DFT results

Formula & Symmetry & System & Theory & Remark & Result \\
\hline
B2 cobalt monosilicide & - & iron-for-silicon substitution (FeSi), 1 out of 16 & r2SCAN+rVV10 & - & density of states within about 0.4 eV of the Fermi level 0.452 states/eV per atom; spin polarisation near the Fermi level -57.08 %; net spin moment of the cell 19.41 μB; largest spin moment on one atom 3.126 μB \\
Sn2HfS2Te4 & Cm & - & mTASK & - & density of states within about 0.4 eV of the Fermi level 0.356 states/eV per atom \\
famatinite-type Cu3AsSe4 & - & scandium-for-copper substitution (ScCu) (site 1 of 2), 1 out of 12 & LDA & - & density of states within about 0.4 eV of the Fermi level 0.439 states/eV per atom \\
Pd9Zr2Ca & P4/mmm & molybdenum-for-zirconium substitution (MoZr), 1 out of 4 & PBEsol & - & density of states within about 0.4 eV of the Fermi level 0.367 states/eV per atom \\
Mg5Zr3Ta & Imm2 & - & SG4 & - & density of states within about 0.4 eV of the Fermi level 0.710 states/eV per atom; energy of mixing from Mg5Zr4 and Mg5Ta4 in the I4/mmm structure 11.53 meV/atom \\
MgCa3N & Pm-3m & - & LDA & - & density of states within about 0.4 eV of the Fermi level 0.686 states/eV per atom \\
Ni4SrSbAs2 & P4/mmm & neutral oxygen interstitial (O_i), supercell size: 32 atoms & r2SCAN & - & density of states within about 0.4 eV of the Fermi level 0.675 states/eV per atom \\
D022 titanium trialuminide & I4/mmm & scandium-for-aluminum substitution (ScAl) (site 1 of 2), 1 out of 27 & LDA & - & density of states within about 0.4 eV of the Fermi level 0.521 states/eV per atom \\
Cr3Si-type RhNb3 & - & copper-for-rhodium substitution (CuRh), 1 out of 8 & PBEsol & - & density of states within about 0.4 eV of the Fermi level 0.933 states/eV per atom \\
D03 GaFe3 & Fm-3m & zirconium-for-iron substitution (ZrFe) (next to 8 Fe), 1 out of 24 & MS1 & doubtful: the cells may be in different spin or electronic states, so their differences needn't come from the stated change & density of states within about 0.4 eV of the Fermi level 0.713 states/eV per atom; spin polarisation near the Fermi level -44.46 % \\
NbSn3S7Se & P3m1 & Te substituting for Se, 1 in 4 & rVV10 & - & density of states within about 0.4 eV of the Fermi level 0.236 states/eV per atom \\
Nb3Ti4C3N4 & I4mm & phosphorus-for-nitrogen substitution (PN) (next to 1 Nb and 5 Ti), x_P = 12.5% & optPBE-vdW & - & density of states within about 0.4 eV of the Fermi level 0.425 states/eV per atom \\
α-iron disilicide & - & - & LDA & - & density of states within about 0.4 eV of the Fermi level 0.410 states/eV per atom \\
Hf3TaC2N2 & Cmmm & neutral Hf vacancy (next to 2 C and 4 N), 32-atom cell & LDA & - & density of states within about 0.4 eV of the Fermi level 0.231 states/eV per atom \\
Y2Au2Zn3 & C2/m & - & r2SCAN & - & density of states within about 0.4 eV of the Fermi level 0.528 states/eV per atom \\
Hf3Ti4N7 & R-3m & H substituting for N (site 4 of 4), 14.3% H & PBEsol & - & density of states within about 0.4 eV of the Fermi level 0.391 states/eV per atom \\
Ga4Ru4CaSr7 & R3m & - & PBEsol & - & density of states within about 0.4 eV of the Fermi level 0.690 states/eV per atom; energy of mixing from Sr2RuGa and Ca2RuGa in the R3m structure 0.689 meV/atom \\
Al8Pt & I4/mmm & neutral aluminum vacancy defect (VAl) (next to 11 Al and 1 Pt), supercell size: 27 atoms & HSE06 & - & density of states within about 0.4 eV of the Fermi level 0.349 states/eV per atom \\
Co7Ge2Si2 & P-6m2 & neutral cobalt vacancy defect (VCo) (next to 5 Co, 3 Ge and 3 Si), supercell size: 33 atoms & PBEsol & - & density of states within about 0.4 eV of the Fermi level 1.087 states/eV per atom; spin polarisation near the Fermi level -17.10 %; largest spin moment on one atom 1.190 μB \\
Nb3Ti3Ge4 & C2 & tin-for-germanium substitution (SnGe) (site 2 of 3), 1 out of 12 & r2SCAN & - & density of states within about 0.4 eV of the Fermi level 0.420 states/eV per atom \\
Al8Cu2IrRu & C222 & - & HISS & - & density of states within about 0.4 eV of the Fermi level 0.299 states/eV per atom \\
NiCo3Mo4Ge4 & Pm & - & r2SCAN & - & density of states within about 0.4 eV of the Fermi level 0.842 states/eV per atom; energy of mixing from MoCoGe and MoNiGe in the Pnma structure 6.494 meV/atom \\
Ir2Ta & I4_1/amd & - & r2SCAN+SOC & - & density of states within about 0.4 eV of the Fermi level 0.455 states/eV per atom \\
Ir2Mg2Si & P4/mbm & neutral silicon vacancy defect (VSi), supercell size: 40 atoms & PBEsol & - & density of states within about 0.4 eV of the Fermi level 0.323 states/eV per atom \\
Ru5Nb3B2 & P4/mbm & - & HSE06 & - & density of states within about 0.4 eV of the Fermi level 0.145 states/eV per atom \\
Sn2LaBa3O9 & P-3m1 & indium-for-tin substitution (InSn), 1 out of 4 & vdW-DF2 & - & density of states within about 0.4 eV of the Fermi level 0.744 states/eV per atom \\
CuAu2Ta & P4/mmm & neutral oxygen interstitial (O_i), supercell size: 32 atoms & HSE06 & - & density of states within about 0.4 eV of the Fermi level 0.458 states/eV per atom \\
AlFe2Cr & P4/mmm & - & MS-B86bl & doubtful: the cells may be in different spin or electronic states, so their differences needn't come from the stated change & density of states within about 0.4 eV of the Fermi level 0.722 states/eV per atom; spin polarisation near the Fermi level 61.06 %; largest spin moment on one atom 1.102 μB \\
Mo3NbC2N2 & P-6m2 & neutral carbon-on-nitrogen antisite (CN), supercell size: 32 atoms & mBEEF & - & density of states within about 0.4 eV of the Fermi level 0.266 states/eV per atom \\
GaNi7As2 & I4/mmm & - & LDA & - & density of states within about 0.4 eV of the Fermi level 0.595 states/eV per atom \\
Ti6ZrGe4 & R-3m & - & WC & - & density of states within about 0.4 eV of the Fermi level 0.976 states/eV per atom \\
InV3C2 & P6_3/mmc & neutral indium vacancy defect (Va_In), supercell size: 48 atoms & HSE06 & - & density of states within about 0.4 eV of the Fermi level 0.439 states/eV per atom \\